Computed values

HSE06 ΔSCF on r2SCAN+rVV10 geometries run on non-crystalline SiO2 carrying 4.1 OH per nm² of surface, C atom (in a molecule with no bond to the surface; bonded to 3 H and C; C-C 1.52 Å; one of 2 alike) of intact adsorbed Zr(NEtMe)4, coverage 0.69 × 10¹⁴ cm⁻² (remark: not checked against measurements; one small patch, and a learned potential made the glass; the surface is metastable, as it has a lower form; at best metastable, as a reacted form is lower) finished: core-level C 1s binding-energy shift (relative to C bonded to 3 H and C in gaseous Zr(NEtMe)4) = 0.04 eV
r²SCAN run on O interstitial in an amorphous In-Ga mixed oxide (In:Ga = 1:1 by moles of metal), site of a peroxide dumbbell at defect charge 0, one O lying 1.91 Å from Ga and 2.34 Å from In, its partner 2.13 and 2.28 Å from two In atoms, Fermi level at EC, half of one O2 molecule as reference (remark: a learned potential made the glass; not checked against measurements, and a related check on crystals missed; one site in one model; includes a lasting rearrangement of the glass) finished: defect formation energy E^f[X^q] for q = 0 = 0.71 eV, defect formation energy E^f[X^q] for q = -2 = -1.37 eV